Simulation summary

With r²SCAN, we obtain for platinum on the titanium site (Pt_Ti) in delta-TiN (remark: not checked against measurements) a relaxation volume ΔV_rel of 6.7 Å^3, a lowest (most negative or least positive) strain derivative of the formation energy among defect orientations, (001) biaxial tension of -219 meV/%, an upper bound over defect orientations of the formation energy change per unit tensile biaxial strain in the (001) plane of -146 meV/%, a rate of change of the formation energy with uniaxial-stress tensile strain along [100], lowest value over orientations of -119 meV/% and a maximum ∂E_form/∂ε over orientations, uniaxial tension along [100] with lateral relaxation of -60 meV/%.
With transition-state theory on HSE06-D3(BJ)//r2SCAN+rVV10 with a ωB97M-V cluster correction, we obtain for the etch step (*O)SiF3 + H(g) → *OH + SiF3(g) (H• breaking the last Si-O back bond, from the O side; once the site has reacted with 2 HF) on (101) face of low cristobalite (SiO2) bearing 4.9 F atoms per nm² (lateral cell size: 1.63 nm²) (remark: r2SCAN+rVV10 missed its lab check on barriers; a lower path may exist; semilocal DFT tends to lower or remove radicals' barriers) a log10 reaction rate (s⁻¹ per free site, from gas, 1 Torr, 25 °C) of -26.0, a log10 reaction rate (s⁻¹ per free site, from gas, 1 Torr, 250 °C) of -12.6 and a log10 reaction rate (s⁻¹ per free site, from gas, 1 Torr, 600 °C) of -5.5.
Calculations on Cu on Ge's site in diamond-cubic Ge (Fd-3m) (charge -3, no free-carrier scattering) with PBEsol (partly with r2SCAN force constants) + T-matrix and Boltzmann transport (remark: the same calculation in r2SCAN missed its lab check on dopants that give free carriers; from a small supercell, whose images affect the defect strongly; the host's gap nearly or wholly closes in this functional; sensitive to a small gap between the defect's levels) yield a κph (T = 300 K, n_def = 1 × 10¹⁷ cm⁻³) of 49.9 W/mK, a κph (T = 300 K, n_def = 1 × 10¹⁸ cm⁻³) of 49.4 W/mK, a lattice thermal conductivity at 300 K for a defect concentration of 1 × 10¹⁹ cm⁻³ of 45.5 W/mK, a lattice contribution to the thermal conductivity at 300 K with 1 × 10²⁰ defects per cm³ of 31.7 W/mK and a lattice thermal conductivity at 300 K for a defect concentration of 1 × 10²¹ cm⁻³ of 14.3 W/mK.
Calculations on the CuO[CH3C(NCH3)2] adsorbate on the (111) facet of Cu (Me-amd: N,N'-dimethylacetamidinate) with RPBE//rev-vdW-DF2 (remark: the same calculation in rev-vdW-DF2 missed its lab check) yield a formation energy (reference states: Cu(s), CH4(g), NH3(g), H2O(g), H2(g)) of 7.01 eV.
Calculations on the removal of one surface atom as SnCl4(g) on hydroxylated rutile SnO2(110), with 4.7 terminal OH and 4.7 bridging OH per nm², after replacing 7.0 OH per nm² by Cl (in-plane supercell area: 1.29 nm2) with HSE06//r2SCAN+rVV10 (remark: not checked against measurements; an upper bound; sensitive to the slab's thickness) yield an E_rem, lowest value among the sites found, any ligands sourced from the surface of 4.37 eV.
With RPBE + Boltzmann transport, we obtain for hcp Ru a λa at 295 K, electron mean free path from (ρλ)_a/ρph,a of 6.87 nm, a phonon-limited electron mean free path at 295 K along the c axis, calculated as ρλ divided by the phonon-limited resistivity of 6.57 nm, a current-weighted electron mean free path along the a axis at 295 K of 8.37 nm and a current-weighted electron mean free path along the c axis at 295 K of 7.94 nm.
Calculations on CH3NH2(ads) → CH2NH2(ads) + H(ads) on the Mo(111) surface with harmonic transition-state theory on RPBE//rev-vdW-DF2 yield a log10 k_fwd (s⁻¹) at 200 °C of 4.3, a log10 k_fwd (s⁻¹) at 300 °C of 5.7, a log10 k_fwd (s⁻¹) at 400 °C of 6.7, a log10 kb (s⁻¹ per site, unit coverages) at 300 °C of 5.5 and a log10 of the reactive uptake coefficient per gas-surface collision at T = 300 °C of -4.6.
With GGA-PBEsol, we obtain for LuRu3B2 (P6/mmm) (remark: not checked against measurements; the phonons aren't converged; the lattice has imaginary phonons at 295 K in one or more functionals) a resistivity–mean free path product for transport along a, constant-λ approximation of 13.4 ×10⁻¹⁶ Ω m², a c-axis ρ₀λ figure of merit in the constant-mean-free-path approximation of 8.47 ×10⁻¹⁶ Ω m² and a directionally averaged resistivity–mean free path product, constant-λ approximation of 11.2 ×10⁻¹⁶ Ω m².
Calculations on a neutral Ar atom interacting with a neutral W atom in vacuum (pair energy minus the sum of the isolated-atom energies, lowest state found) with scalar-relativistic Hartree-Fock (remark: not checked against measurements; lacks spin-orbit coupling, which matters here) yield an interatomic potential energy U(r) at r = 1 Å of 149.6 eV, an interatomic potential energy U(r) at r = 1.1 Å of 99.91 eV, an interatomic potential energy U(r) at r = 1.2 Å of 67.64 eV, an interatomic potential energy U(r) at r = 1.3 Å of 46.44 eV, an interatomic potential energy U(r) at r = 1.4 Å of 32.28 eV and an interatomic potential energy U(r) at r = 1.5 Å of 22.59 eV.
Calculations on interstitial Co in monoclinic HfO2 (P21/c) (net spin 2 μB at charge +1 and 1 μB at charge 0, in a metastable form at charge 0) with r²SCAN (remark: the host also self-traps holes; such barriers missed their lab check, and real ones can be far lower) yield a hole capture barrier from Marcus theory (initial charge state 0) of 1.81 eV.
Calculations on gaseous AlMe3(PH3) (name: trimethyl(phosphine)aluminium) with ωB97X-D3(BJ) yield a Hirshfeld charge q(Al) of 0.41 e, a sum of Hirshfeld atomic charges within each CH3 ligand of -0.23 e and a Hirshfeld partial charge on the phosphine ligand of 0.28 e.
With r2SCAN+rVV10, we obtain for nickel (111) surface, bare before adsorption, with 4.8 × 10¹⁴ H atoms/cm² adsorbed (in-plane supercell area: 0.62 nm2) (remark: from a provisional projection) an ICOHP averaged over the bonds from added H in a face-centred cubic (fcc) hollow to its 3 Ni neighbours of -1.49 eV and a H–Ni bond order ⟨ICOBI⟩ for added H with 3-fold Ni coordination in an fcc hollow of 0.21.
With r²SCAN, we obtain for fluorine substituting for oxygen in amorphous InGaZnO4 (charge -1, as a fluoride ion, with two electrons trapped near it, with F bonded to In at 2.26 Å, In at 2.27 Å, In at 2.43 Å) (remark: a learned potential made the glass; in a larger cell the conduction band may take its electrons) a largest harmonic vibrational wavenumber with only the defect atoms free to move of 313 1/cm and a net atomic charge of that F from Bader analysis of -0.81 e.
Calculations on the splitting of SnCl2(OH2)⁺ in vacuum into neutral SnCl2 and the H2O cation with ωB97M-V//ωB97X-D3(BJ) (remark: not checked against measurements) yield an energy change on dissociation at 0 K of 4.01 eV.
With B3LYP-D4/C-PCM, we obtain for the fourth transition state in the aqueous cleavage of the Ge-N bond of Ge(OH)3-NHGeH3 (a cluster model of germanium oxynitride) by OH⁻ (3 further explicit waters, etchant at 1 mol/L, associative path; at this point: Ge-N breaks) a Ge-N bond distance (bond to the leaving group) of 2.461 Å and an imag. freq. (abs. value) of 101 1/cm.
With HSE, we obtain for Si on In's site next to interstitial O in bixbyite In2O3 (Ia-3) (in its lowest form at each charge) (remark: the supercell may bias an open shell's anisotropy; not checked against measurements) an ε(+2/+1) − E_VBM at ΔV/V = -1.5% (hydrostatic) of 0.623 eV, an ε(+2/+1) − E_VBM at ΔV/V = +1.5% (hydrostatic) of 0.667 eV, an Ev-referenced +2/+1 charge-state transition energy at -2% biaxial strain in the (001) plane, most favourable orientation of 0.571 eV, an Ev-referenced +2/+1 charge-state transition energy at +2% biaxial strain in the (001) plane, most favourable orientation of 0.670 eV, a defect level E(+2/+1) − Ev in the most stable orientation, uniaxially stressed along [110] to -1% strain of 0.675 eV and a defect level E(+2/+1) − Ev in the most stable orientation, uniaxially stressed along [110] to +1% strain of 0.686 eV.